According to PBEsol on HSE06 geometries, Sc replacing Mg paired with Sc replacing Mg in B1 magnesium oxide (charge +1, spin 1/2, about D2h symmetry) has a combined contribution of all magnesium atoms to the net spin magnetisation of 0.05 electrons, a combined contribution of all oxygen atoms to the net spin magnetisation of 0.19 electrons and a combined contribution of all scandium atoms to the net spin magnetisation of 0.76 electrons.